DFT results

r2SCAN+rVV10 predicts that atomic F adsorbed on Si0.5Ge0.5(100)-(2×1), with one Cl on each dimer atom (coverage of 0.82 × 10¹⁴ cm⁻²) (remark: not checked against measurements; one random arrangement of the alloy; a bond of the surface opens) has an adsorption energy (negative if bound) of -4.04 eV and an adsorption energy (against half a free F2 molecule) of -3.18 eV. HSE06 hybrid DFT predicts that Nb5N6 [P63/mcm] (r2SCAN structure) has a mean Fermi velocity of 3.44 ×10⁵ m/s. transition-state theory on optB88-vdW//r2SCAN+rVV10 predicts that the reaction [C5H14NSi]* + InMe3 → Me* + [C5H14NSi]InMe2* (InMe3 = trimethylindium) at a full inhibitor layer of (dimethylamino)trimethylsilane (bound by SiMe3(NMe2) → SiC5H14N* + ½ H2; 2.0 per nm²) on bare Mo(110) (1.54 nm² cell, gas at 10 Pa) (remark: not checked against measurements; from a constrained structure, not a true saddle; the product can fall back, so it assumes a further step that takes 1 s; with estimated vibrations) has a log10 of the net rate per site in s⁻¹, ignoring competing reactions (150 °C) of -17.1, a log10 of the net rate per site in s⁻¹, ignoring competing reactions (250 °C) of -16.7 and a log10 of the net rate per site in s⁻¹, ignoring competing reactions (350 °C) of -16.3. ωB97M-V//ωB97X-D3(BJ) predicts that gaseous WCp(CO)2 (name: dicarbonyl(cyclopentadienyl)tungsten) (remark: a ground state's spin is unsure) has a ground-state spin multiplicity of 4. r2SCAN-D4//PBE0-D3(BJ) gives the gas-phase reaction MgEt2 → MgEt + Et (remark: not checked against measurements) a bond dissociation enthalpy at 298 K of 199.8 kJ/mol. r2SCAN+rVV10 gives an As atom (bonded to 3 Co of the surface) of reacted AsH3 (split into As (on Co) and 3 × H (on Co)) on bare Co(0001) (coverage 1.19 per nm²) (remark: other products may be lower) a shortest bond length As-Co (to the surface) of 2.27 Å, a longest bond length As-Co (to the surface) of 2.43 Å and a height above the adsorbate-free surface's top heavy atom of 1.8 Å. harmonic transition-state theory on r2SCAN+rVV10//rev-vdW-DF2 gives CHOH* → COH* + H* on Al/Ir-terminated IrAl(110) (remark: the same calculation in rev-vdW-DF2 missed its lab check on barriers) a log10 of the forward rate constant in s⁻¹ (200 °C) of 4.0, a log10 of the forward rate constant in s⁻¹ (300 °C) of 5.6, a log10 of the forward rate constant in s⁻¹ (400 °C) of 6.7 and a log10 of the backward rate constant in s⁻¹ (300 °C, per site at unit coverages) of 1.1. harmonic transition-state theory on r2SCAN+rVV10//rev-vdW-DF2 gives the reaction N2* → 2 N* on Rh(211) (remark: the same calculation in rev-vdW-DF2 missed its lab check on barriers; the slab's lower magnetic state isn't used) a log10 of the forward rate constant in s⁻¹ (200 °C) of -0.2, a log10 of the forward rate constant in s⁻¹ (300 °C) of 1.8, a log10 of the forward rate constant in s⁻¹ (400 °C) of 3.1, a log10 of the backward rate constant in s⁻¹ (300 °C, per site at unit coverages) of -2.3 and a log10 of the reaction probability per collision from the gas (300 °C) of -5.4.